Computed values

low cristobalite (O2Si); DFT (PBEsol); energy relative to the P1 phase: -35.66 meV per atom
C4H6O2 (Fdd2), at 8 GPa; HSE06+D3; calculated minimum direct energy gap: 6.154 eV
GeLa2SiZn6 (Amm2); HISS; average DOS within approximately ±0.2 eV of the Fermi level: 0.179 states/eV per atom
EuI3 (P63/m); DFT (PBEsol); average DOS within approximately ±0.2 eV of the Fermi level: 2.083 states/eV per atom; spin polarisation near the Fermi level: 84.28 %; highest spin moment of any atom: 6.372 μ_B
L12 Pt3Sn, +1% axial strain in the [111] direction; HSE12s; average DOS within approximately ±0.2 eV of the Fermi level: 0.227 states/eV per atom; average Fermi velocity: 3.964 10⁵ m/s; strain energy per atom: 1.230 meV per atom; applied uniaxial stress (σ > 0 for tension): 2.435 GPa
Ba2CaO9ScTi2 (P-3m1); DFT-LDA; enthalpy of formation: -3.4 eV per atom
MgVIr4Ga2 (P4/mmm); BEEF-vdW; enthalpy of formation: -0.5 eV per atom
IKO6Pt (P312); DFT (PBEsol) (remark: doubtful); direction-averaged hole mass mh (harmonic mean): 6.083 m0
CeIrSn3 (I4mm); PBEsol+SOC; average DOS within approximately ±0.2 eV of the Fermi level: 1.993 states/eV per atom; highest spin moment of any atom: 0.772 μ_B; largest single-atom μ_orb (magnitude): 0.965 μ_B
Cl5Sb (P21/c), at a pressure of 2 GPa; r²SCAN+D4 (remark: doubtful); CBM effective mass: 2.52 m0
AgLa2LiO2S2 (P-4m2); DFT (PBEsol) (remark: without LO-TO splitting); highest-frequency Γ mode without LO–TO splitting: 472 cm^-1
MgHgGe2P4 (I-4); LAK; median of the energy distribution of optical transitions: 4.459 eV